Compound, System, Method, Result
the second intermediate in the aqueous cleavage of the Ge-Ge bond of Ge(OH)2F-GeH3 (a cluster model of germanium) by OH⁻, "3 further explicit waters, etchant at 1 mol/L, associative path; at this point: with the bond broken and a new group on the center", B3LYP-D4/C-PCM, Ge-Ge distance (bond to the leaving group) 4.239 Å
second transition state in the aqueous oxidation of the Ge-Ge bond of Ge(OH)3-GeH3 (a cluster model of germanium) by peracetic acid with HF, "3 further explicit waters, etchant at 1 mol/L, its parts already together, multistep oxidation; at this point: 3 H transfers", B3LYP-D4/C-PCM, Ge-Ge distance (bond to the leaving group) 2.439 Å; magnitude of the imaginary frequency 568 cm-1
the first intermediate in the aqueous oxidation of the Ge-Ge bond of GeH(OH)2-GeH3 (a cluster model of germanium) by H2SO5, "3 further explicit waters, etchant at 1 mol/L, its parts already together, multistep oxidation; at this point: adduct", B3LYP-D4/C-PCM, Ge-Ge distance (bond to the leaving group) 2.440 Å
second intermediate in the aqueous cleavage of the Ge-Ge bond of Ge(OGeH3)2(GeH3)-GeH3 (a cluster model of germanium under its native oxide) by HF2⁻, "3 further explicit waters, etchant at 1 mol/L, direct path with no adduct; at this point: with the bond broken and a new group on the center", B3LYP-D4/C-PCM, Ge-Ge distance (bond to the leaving group) 4.702 Å
the intermediate in the aqueous cleavage of the Ge-Ge bond of GeH(GeH3)2-GeH3 (a cluster model of germanium) by HF with H3O⁺, "3 further explicit waters, etchant at 1 mol/L, its parts already together, dissociative path; at this point: with the bond broken and nothing in its place", B3LYP-D4/C-PCM, Ge-Ge distance (bond to the leaving group) 3.156 Å
"second transition state in the aqueous oxidation of the Ge-Ge bond of Ge(OH)2-Ge on an edge of a ten-atom cage cut from germanium and capped with H, as on a (100) face (a cluster model of germanium) by peracetic acid", "3 further explicit waters, etchant at 1 mol/L, multistep oxidation; at this point: H transfer", B3LYP-D4/C-PCM, Ge-Ge distance (bond to the leaving group) 2.440 Å; magnitude of the imaginary frequency 604 cm-1